Simulation summary

According to HSE06, Pd4Ag2MgZn (space group #123) has a formation energy of -0.52 eV/atom.